Compound  Case  Theory  Remark  Stretched Ru-C bond length in the TS geometry (bond breaking) [Å]  Magnitude of the imaginary frequency at the transition state in the rigid-slab approximation [cm-1]  net Bader charge of the adsorbate at the transition state [e]  ΔZPE‡ (forward) [eV]
the reaction Ru(C2H5)(Cp)* → Ru(Cp)* + C2H5* on Ru(10-11)  -  rev-vdW-DF2  the barrier may be too low, as DFT didn't follow the whole path; the barrier may be far too high, as the path may not begin at the reactant's lowest pose  2.78  51  -0.51  -0.04
reaction Ru(CO)4* → Ru(CO)3* + CO* on Al-terminated RuAl(100) precovered with 1.9 CH3CH(CH2)CH3 per nm²  simulation cell of 1.07 nm² in the surface plane  rev-vdW-DF2  -  2.64  37  -2.53  -0.02